Computed values

Calculations on the reaction HfI* + F* + HI(g) → HfI2* + HF(g) at the added Hf atom (originally bonded to 6 F) on HfF4(100) with a single extra HfF4 formula unit (surface unit cell of 1.52 nm²) with RPBE//r²SCAN+rVV10 (remark: not checked against measurements) yield a reaction energy ΔE for taking up the ligand of 0.55 eV.